DFT results

the reaction N2H4* → 2 NH2* on Mo(110) precovered with 6.2 I per nm² (1.12 nm² cell) was studied in r²SCAN+rVV10//rev-vdW-DF2 (remark: the same calculation in rev-vdW-DF2 missed its lab check on clean surfaces' barriers; only an estimate, as no saddle converged), where its activation energy (Ea) relative to the adsorbed reactant state equals 0.85 eV, its transition-state energy relative to the separately adsorbed products equals 3.40 eV and its transition-state energy relative to that on the clean surface, both referenced to the gas phase equals 1.11 eV. Within RPBE//rev-vdW-DF2, the reaction Rh(CH2CHCH2)3* → Rh(CH2CHCH2)2(CH2CHCH)* + H* on Rh(211) precovered with 7.9 NH per nm² (1.78 nm² cell) (remark: an adsorbed state may be short-lived; the layer rearranges into a higher form than its reference, and a lower one may exist; the barrier may be too low, as DFT didn't follow the whole path; the reactant is unbound in this method, so this means little) is found to have an activation energy (Ea) relative to the adsorbed reactant state of 1.38 eV. the reaction Al(dmap)(CH3)* → Al(dmap)* + CH3* on Al/Cu-terminated θ-CuAl2(101) (dmap: 1-dimethylamino-2-propoxide) was studied in optB88-vdW//rev-vdW-DF2 (remark: the same calculation in rev-vdW-DF2 missed its lab check), where its activation energy (Ea) relative to the adsorbed reactant state equals 1.02 eV. Within rev-vdW-DF2, the reaction Hf(N(CH3)2)(NH3)(Cp)* → Hf(N(CH3)2)(Cp)* + NH3* on Hf/N-terminated HfN(100) (remark: this method missed its lab check) is found to have an activation energy (Ea) relative to the adsorbed reactant state of 0.19 eV. Within r²SCAN+rVV10//rev-vdW-DF2, the reaction CH3CH2I* → C2H5* + I* on Ru(0001) precovered with 1.9 chd per nm² (1.59 nm² cell, chd: 1,3-cyclohexadiene) (remark: the same calculation in rev-vdW-DF2 missed its lab check on clean surfaces' barriers; further bonds break past the saddle) is found to have an activation energy (Ea) relative to the adsorbed reactant state of 0.17 eV and a transition-state energy relative to the separately adsorbed products of 1.85 eV. Within r²SCAN+rVV10//rev-vdW-DF2, the reaction HI* → H* + I* on Ir(111) precovered with 1.9 (Cp) per nm² (surface cell area 1.61 nm²) (remark: the same calculation in rev-vdW-DF2 missed its lab check on clean surfaces' barriers; the layer rearranges into a lower form than its reference; the layer has a lower arrangement that the search missed; counts from the reactant's rearranged layer; the top may be too high, as its layer is in a higher form than the reactant's; the saddle is mainly another motion than the bond's breaking) is found to have an activation energy (Ea) relative to the adsorbed reactant state of 0.13 eV. Al(CH₃)₂Cl* → Al(CH₃)₂* + Cl* on Al/Ni-terminated NiAl(110) with 3.0 Me-amd per nm² (1.64 nm² cell, Me-amd: N,N'-dimethylacetamidinate) was studied in rev-vdW-DF2 (remark: this method missed its lab check on clean surfaces' barriers), where its activation energy (Ea) relative to the adsorbed reactant state equals 0.99 eV and its apparent activation energy relative to the gas-phase reactant equals 0.52 eV. Within RPBE//rev-vdW-DF2, Ru(CO)₄* dissociation into Ru(CO)₃* and CO* on the Al/Ru-terminated RuAl(110) surface (remark: a bond is so stretched that an adsorbate may be little more than its pieces; a ligand is bound by another atom than usual; the barrier may be far too high, as the path may not begin at the reactant's lowest pose; it probably has a faster way to split; the saddle is mainly another motion than the bond's breaking; further bonds break past the saddle) is found to have an activation energy (Ea) relative to the adsorbed reactant state of 0.13 eV.